Calculated properties

Q: What does r2SCAN on r2SCAN+rVV10 geometries give for the reaction Si-C + HBr → Si-Br + H-C of one molecule with one Si-C bond in silicon oxycarbide (amorphous, 9 at% C, 0 at% H, model formula Si42C10O64) (at one 1.88 Å Si–C bond selected for a low transition-state energy, attacked Si coordinated by 2 O and 2 C, leaving C by 4 Si at 87°, 109° and 139° to that bond) (remark: the same calculation in r2SCAN+rVV10 missed its lab check on reaction energies; the glass is a bond-switching model)?
A: The net reaction energy E_rxn (reference: molecule in vacuum and empty glass matrix, negative values favorable) is 1.31 eV.

Task: estimate the LAK on r2SCAN geometries result for an O atom (bonded to 2 In and 1 Ga; 2.73 Å from the defect) at an O vacancy (charge +2; the missing O was bonded to 4 In; nearest metals In at 2.3 Å, In at 2.4 Å, In at 2.6 Å, In at 2.7 Å and Ga at 3.3 Å) in a-In–Ga–Zn–O with cation ratio In:Ga:Zn = 3:2:1 (remark: such values missed their lab check; a learned potential made the glass; the structure isn't a minimum in HSE06).
Answer: ¹⁷O quadrupole coupling C_Q (eQV_zz/h) 4.70 MHz

Q: What does r2SCAN + harmonic transition-state theory give for a Si DB with three O nearest neighbours near the Si(001)/SiO2 interface (model #4) (3.3 Å into the amorphous SiO2 from interface 1, total charge 0, reaction: Si• + HF → Si-F + H) (remark: one path at one site in one model; the released atom ends up bonded, not free; the reactants have a lower arrangement; only H's modes are counted, with one too many at the saddle; no tunnelling; not checked against measurements)?
A: The deuterium kinetic isotope effect (kH/kD) on the forward rate constant at 125 °C is 2.0 and the deuterium kinetic isotope effect (kH/kD) on the forward rate constant at 400 °C is 1.5.

Task: estimate the r2SCAN ΔSCF on r2SCAN+rVV10 geometries result for a Cl atom (bonded to 3 Ta of the surface) of reacted AlMe2Cl (split into C2H5Al (on Ta), H (on Ta) and Cl (on Ta)) on clean Ta(110) (coverage = 0.81/nm2) (remark: not checked against measurements; other products may be lower).
Answer: core-level Cl 2p3/2 binding-energy shift (relative to Cl bonded to Al in gaseous AlMe2Cl, after adding the adsorbate-free surface's work function) -0.72 eV, initial-state part of the Cl 2p3/2 shift (relative to Cl bonded to Al in gaseous AlMe2Cl, after adding the adsorbate-free surface's work function) 2.53 eV and final-state (screening) part of the Cl 2p3/2 shift (relative to Cl bonded to Al in gaseous AlMe2Cl, after adding the adsorbate-free surface's work function) -3.25 eV

Task: estimate the r2SCAN+rVV10 result for antipolar orthorhombic (Pbca) ZrO2 co-doped with 3.12 cat.% Si and 3.12 cat.% Sn (zero pressure, one Zr30SiSnO64 SQS) (remark: not checked against measurements).
Answer: computed band gap (counting any defect levels) 4.00 eV

Q: What does ωB97X-D3(BJ) give for gaseous Si(CH2CH3)(N(CH3)2)3?
A: The permanent dipole moment is 0.29 D.

Q: What does HSE06 on r2SCAN+rVV10 geometries give for layered hexagonal Al0.75Sc0.25N held planar, containing substitutional oxygen on 6.25% of anion sites compensated by vacancies on 2.08% of cation sites (in-plane cell vectors of the wurtzite phase's (0001) plane scaled by -2% biaxial strain, one special quasi-random Al35Sc12N45O3 cell) (remark: not checked against measurements)?
A: The total energy difference with respect to the wurtzite-phase film is 425.7 meV per formula unit.

Q: What does binary-encounter-Bethe (BEB) theory on G0W0 levels//ωB97X-D3(BJ) give for gaseous RuOBr (name: bromooxoruthenium) (remark: not checked against measurements; a ground state's spin is unsure)?
A: The kiz (Maxwellian, Te = 2 eV) is 4e-16 m³/s, the kiz (Maxwellian, Te = 3 eV) is 3.1e-15 m³/s, the kiz (Maxwellian, Te = 5 eV) is 1.8e-14 m³/s and the kiz (Maxwellian, Te = 10 eV) is 8.7e-14 m³/s.

Q: What does DFT-r2SCAN give for the F–La complex (F_O–La_Hf) in monoclinic HfO2 (charge -2, on the O site with 3 Hf at 2.04 to 2.14 Å, atom: Hf with 1 F at 2.07 Å and 6 O at 2.11 to 2.29 Å, 2.1 Å from the defect)?
A: The ground-state partial charge on hafnium from Bader analysis is 2.17 e and the shift in the QTAIM atomic charge of Hf from its value in the defect-free crystal is -0.48 e.

Task: estimate the DFT-HSE06 result for an O-vacancy defect close to the Al2O3 (amorphous)/ZnO(11-20) heterointerface (5.6 Å into the ZnO from interface 2, site bonded to 4 Zn) (remark: one site in one model; a metastable level; this method missed its lab check).
Answer: position of the vertical +2 → +1 level above the top of the valence band of ZnO 2.77 eV, relaxation energy after the vertical transition from charge +2 to +1 0.85 eV, position of the vertical +1 → +2 level above the top of the valence band of ZnO 0.59 eV, relaxation energy after the vertical transition from charge +1 to +2 1.32 eV and mass-weighted structural difference between the equilibrium geometries in charge states +2 and +1 6.5 amu^½ Å

Q: What does DFT-PBEsol give for As randomly substituted for Cu in Cu (space group #225) (c = 12.0/100 per lattice site)?
A: The DOS at EF is 0.30 states/(eV atom).

Q: What does rev-vdW-DF2//r2SCAN+rVV10 give for the etch step (*N)2(*NH)Si(NH2) + HCl(g) → (*N)2(*NH)SiCl + NH3(g) (HCl replacing NH2) on Si3N4 (amorphous, surface NH2: 4.3 nm⁻², surface NH: 4.3 nm⁻²) (Si center with Si-N distances of 1.71, 1.71, 1.81 and 1.85 Å before reaction, 1.71 Å bond cleaved, 1.16 nm² simulation cell) (remark: r2SCAN+rVV10 missed its lab check on barriers; a higher saddle may lie on the way; a proton is already shared or passed in the adsorbed state; its edge-sharing tetrahedra may be unusually reactive; one patch of a glass that a learned potential made; one site of one small amorphous model; the saddle covers only a later part of the step; the surface is metastable, as it has a lower form)?
A: The energy barrier from the adsorbed reactants to the transition state is 1.52 eV.

Q: What does HSE06 on r2SCAN geometries give for an O atom (bonded to 3 In; 2.45 Å from the defect) at interstitial H (charge -1; as a hydroxyl; nearest metals In at 2.6 Å, In at 2.7 Å, In at 3.2 Å, In at 3.2 Å and In at 3.4 Å) in amorphous indium zinc oxide with an atomic In:Zn ratio of 1:1 (remark: such values missed their lab check; a learned potential made the glass; it may ionize in a larger cell; metals trap two of the electrons, and in HSE06 such forms are almost never as stable as charge +1)?
A: The ¹⁷O quadrupole coupling C_Q (eQV_zz/h) is -3.56 MHz.

Q: What does optB86b-vdW on r2SCAN geometries give for Mo interstitial migration in TiSi2 (space group #63) (b > c > a) (remark: not checked against measurements)?
A: The activation energy for migration in the [100] direction is 2.13 eV, the migration energy in the (010) plane is 2.15 eV, the upper limit on the migration energy for diffusion in all three dimensions is 3.28 eV and the dissolution energy of Mo at the rate-limiting saddle point (reference: bulk molybdenum) is 5.76 eV.

Task: estimate the transition-state theory on RPBE//r2SCAN+rVV10 result for the reaction O-H* + O-ZnCl* → (O)2Zn* + HCl (later ligand exchange; following O-H* + ZnCl2 → O-ZnCl* + HCl; the grafted Zn is bonded to one O and one OH of the surface) on amorphous SiO2 with 4.1 OH/nm² (surface supercell of 1.45 nm²) (remark: r2SCAN+rVV10 missed its lab check on barriers; a lower path may exist; may be largely strain; one patch of a glass that a learned potential made; the products lie above the transition state; the saddle may be that of another motion).
Answer: log10 of the rate constant in s⁻¹ at 100 °C -8.7, log10 of the rate constant in s⁻¹ at 200 °C -4.0, log10 of the rate constant in s⁻¹ at 300 °C -0.9 and log10 of the rate constant in s⁻¹ at 400 °C 1.2

Task: estimate the optB88-vdW//rev-vdW-DF2 result for the reaction IrF2* + H* → IrF* + HF* on Ir(100) (remark: this method puts whole depositions too far uphill).
Answer: ΔE of reaction with adsorbates at infinite separation -0.20 eV